| Formula | System | Theory | Remark | Result |
|---|---|---|---|---|
| the reaction Ta(NH3)Br5* → Ta(NH3)Br4* + Br* on N-terminated ε-TaN(10-11) | - | harmonic transition-state theory on r2SCAN+rVV10//rev-vdW-DF2 | the same calculation in rev-vdW-DF2 missed its lab check on barriers; the saddle is mainly another motion than the bond's breaking | log10 of the forward rate constant in s⁻¹ (200 °C) 12.4; log10 of the forward rate constant in s⁻¹ (300 °C) 12.3; log10 of the forward rate constant in s⁻¹ (400 °C) 12.3; log10 of the backward rate constant in s⁻¹ (300 °C, per site at unit coverages) -20.0 |
| surface reaction RhCl(CO)2_ads → Rh(CO)2_ads + Cl_ads on Rh(111) with 6.0 × 10¹⁴ cm⁻² of preadsorbed NH | 1.01 nm² surface supercell | harmonic transition-state theory on rev-vdW-DF2 | this method missed its lab check on clean surfaces' barriers; the layer rearranges into a higher form than its reference, and a lower one may exist; the barrier may be too high, as the path starts above the reactants' lowest state; the saddle has no imaginary mode on a rigid slab; may be too fast, as any rise to the separated fragments isn't counted | log10 of the forward rate constant in s⁻¹ (200 °C) 6.2; log10 of the forward rate constant in s⁻¹ (300 °C) 7.5; log10 of the forward rate constant in s⁻¹ (400 °C) 8.4 |